[MS-B86bl] monoclinic Ta3Li2N5 (C2/m), Nb_{Ta} center (site 2 of 3), doped with 5.56% niobium: density of states within about 0.4 eV of the Fermi level = 0.136 states/eV per atom
[PBEsol] GaAl3As3Sb (P3m1), neutral As vacancy (next to 3 Al and 1 Ga), 32-atom cell (remark: doubtful): net spin moment of the cell = 0.440 μB, largest spin moment on one atom = 0.038 μB
[r²SCAN+SOC] tetragonal ordered Pt2Ge0.5Si0.5 (P4/mmm), neutral Pt_{Ge} center, 24-atom simulation cell: density of states within about 0.4 eV of the Fermi level = 0.373 states/eV per atom
[r²SCAN+SOC] rhombohedral ordered LaTe0.75S0.25 (R-3m), Y_{La} center (next to 6 Te), 1 out of 16 (remark: doubtful: it includes the strain energy of another functional's geometry): substitution energy = 0.56 eV
[r2SCAN] monoclinic CuAg9 (P2/m): lattice constant a = 7.008 Å, lattice constant b = 2.896 Å, lattice constant c = 8.520 Å, density = 10.26 g/cm³, mean distance to the nearest neighbour = 2.796 Å, β of the conventional cell = 104.5 °
[r²SCAN+SOC] tetragonal Ga2Ni9Mo (P4/mmm), neutral V_{Ga} center, relative to the pure elements, supercell of 48 atoms (remark: doubtful: it includes the strain energy of another functional's geometry): defect formation energy = 3.02 eV
[MS1] hexagonal IrCsS2 (P6_3/mmc): computed band gap = 1.53 eV
[PBEsol] tetragonal NiNa2KO2 (I4/mmm), Fe_{Ni} center, 1 out of 5: spin polarisation near the Fermi level = -97.62 %, net spin moment of the cell = 7 μB, largest spin moment on one atom = 2.493 μB
[PBEsol] LaCuO3 (P21/c), (001) surface, 12.5 Å film: computed smallest direct gap = 0.954 eV
[r²SCAN+SOC] tetragonal SnSr2Sb2(100) surface (P4/mbm), 16.4 Å thick: surface energy = 0.34 J/m2
[PBEsol] tetragonal InAu6Cr (P4/mmm), Co_{Cr} center, 1 out of 4 (remark: not the ground state): density of states within about 0.4 eV of the Fermi level = 0.503 states/eV per atom, spin polarisation near the Fermi level = -14.79 %, net spin moment of the cell = 13.47 μB, largest spin moment on one atom = 3.707 μB
[r2SCAN] monoclinic LuRb3F6 (C2/m), Cl_{F} center (3-fold site), 1 out of 18: substitution energy = 1.83 eV
[LDA+U] monoclinic UCsO3Cl (P2_1/m): mean electronic relative permittivity = 3.278, long-wavelength refractive index (mean over directions) = 1.810
[r2SCAN] O3-CoNaO2(11-20) surface, 4.3 Å thick (remark: doubtful: the run may have ended in a false, metastable or unconverged electronic or spin state): net moment = 1.00 μB/atom
[PBEsol+D3(BJ)] monoclinic Cu6Ba3Si2Ge (C2/m) (remark: doubtful: it includes the strain energy of another functional's geometry): energy of formation = -0.24 eV/atom
[r²SCAN+D4+SOC] trigonal La3P2S (P-3m1), neutral V_{P} center, 54-atom simulation cell: density of states within about 0.4 eV of the Fermi level = 0.373 states/eV per atom
[HSE06] tetragonal Sn2TiSrO6 (P4mm): computed band gap = 2.42 eV
[PBEsol] tetragonal PdRh2La2(101) surface (P4/mbm), 5.1 Å thick: computed band gap = 0.00 eV
[LDA] CuAl2-type FeGe2, Hf_{Fe} center, 1 out of 8 (remark: doubtful): net spin moment of the cell = 7.94 μB
[HSE06] rhombohedral ordered HfAs0.5P0.5 (R3m), Zr_{Hf} center (site 2 of 2), 1 out of 26: substitution energy = -0.39 eV
[r2SCAN] orthorhombic ordered In0.75Al0.25Sb (Fmm2): lattice constant a = 9.136 Å, lattice constant b = 9.141 Å, lattice constant c = 12.89 Å, density = 5.295 g/cm³, mean distance to the nearest neighbour = 2.742 Å, mean distance from Al to its 4 nearest neighbours = 2.687 Å
[MACE-MPA-0 (machine-learned potential)] Na3LaCl6 (R-3), neutral Na vacancy (site 1 of 2), 30-atom cell, from the pure elements: defect formation energy = 3.31 eV
[HSE06] trigonal ordered HfSb0.5As0.25P0.25(11-20) surface (P-3m1), 7.6 Å thick (remark: doubtful: it includes the strain energy of another functional's geometry): surface energy = 1.56 J/m2
[GW (G0W0 from HSE06)] Ge2BiSbSe5 (Cm): computed band gap = 0.53 eV
[HSE06] tetragonal Cu3Ba2Se2O2 (I4/mmm) (remark: doubtful: it includes the strain energy of another functional's geometry): energy of formation = -1.36 eV/atom
[HSE03] MgZrPdCu (F-43m), neutral Zr vacancy, 32-atom cell: density of states within about 0.4 eV of the Fermi level = 0.564 states/eV per atom
[SOGGA11] triclinic Al2In4P5Sb (P1), Sn_{P} center (site 4 of 5), 1 out of 10: computed gap between filled and empty levels = 0.000 eV
[r2SCAN] orthorhombic Si3CGe2 (C222_1), neutral C_{Si} center (next to 1 C), 24-atom simulation cell (remark: doubtful: the result may have an error that comes from the set-up or the analysis): mean outward shift of the defect site's first shell of neighbours = -0.282 Å
[PBEsol] Heusler AlCo2Nb, Hg_{Al} center, 1 out of 8: density of states within about 0.4 eV of the Fermi level = 0.530 states/eV per atom, spin polarisation near the Fermi level = 25.11 %, net spin moment of the cell = 14.97 μB, largest spin moment on one atom = 0.981 μB
[r2SCAN] orthorhombic PtVB(100) surface (Cmcm), 9.3 Å thick: density of states within about 0.2 eV of the Fermi level = 0.658 states/eV per atom
[HISS] monoclinic W3NbSe6Te2 (Pm): density of states within about 0.4 eV of the Fermi level = 0.179 states/eV per atom
[HSE06] tetragonal In2ZnRh2(100) surface (P4/mbm), 13.0 Å thick (remark: doubtful: it includes the strain energy of another functional's geometry): surface energy = 1.76 J/m2